Calculated properties

We ran DD-PBE0 on HSE06 geometries on Al-site Zn neighboring Al-site Zn (Zn_Al–Zn_Al) in 2H-AlN (charge -1, spin 1/2, about Cs symmetry, nucleus: N with 3 Al at 1.85 to 1.88 Å and 1 Zn at 2.00 Å, 3.21 Å from the atom with the most spin, mean of 2 alike) and found that its ¹⁴N Fermi contact hyperfine constant is 3.62 MHz, its ¹⁴N anisotropic hyperfine constant b (A∥ = a + 2b) is 3.15 MHz, its ¹⁴N nuclear quadrupole coupling constant is 0.92 MHz and its integrated spin magnetization in the atom's Voronoi volume is 0.059 electrons.
When Zr-site Ti neighboring O-site N (Ti_Zr–N_O) in monoclinic ZrO2 (P21/c, #14) (charge +2, spin 1/2, on the O site with 3 Zr at a mean 2.09 Å, about C1 symmetry, nucleus: N with 1 O at 1.36 Å, 1 Ti at 2.02 Å and 1 Zr at 2.37 Å, part of the defect and with the most spin) is calculated with PBEsol on HSE06 geometries, the ¹⁴N Fermi contact hyperfine constant is 20.4 MHz, the ¹⁴N anisotropic hyperfine constant b (A∥ = a + 2b) is 35.6 MHz, the ¹⁴N nuclear quadrupole coupling constant is -5.34 MHz and the integrated spin magnetization in the atom's Voronoi volume is 0.702 electrons.